First-principles data

| crystal | space group | functional | formation energy per atom [eV/atom] |
|---|---|---|---|
| CaLa2P2 | P4/mbm | r²SCAN+rVV10 | -1.44 |